DFT results

m-Hf₀.₅Zr₀.₅O₂ (1̄11) slab in vacuum (P21/c, 6 cation layers), Hf and Zr in alternate planes, bare, 1 Ba on Hf sites and 1 O vacancy per 44 Å² cell, dopants in the outermost cation layer / PBEsol on r2SCAN+rVV10 geometries (remark: not checked against measurements) / solution energy per barium atom from rock-salt BaO, releasing monoclinic HfO₂ -1.118 eV per Ba / Δ(E_vac,near − E_vac,far) on doping (faces near to and far from the dopants) -1.77 eV
freestanding ZrO₂ membrane with (001) faces and 6 cation layers, derived from the polar oIII polymorph (Pca2_1), bulk P ∥ c, 1×2 cell, 2 × [OH⁻(ads) on the +P face, H⁺(ads) on the −P face] + 1 Ba_Zr + 1 V_O per 53 Å² cell, central layers doped / r2SCAN on r2SCAN+rVV10 geometries (remark: not checked against measurements) / solution energy per barium atom from rock-salt BaO, releasing monoclinic ZrO₂ 0.408 eV per Ba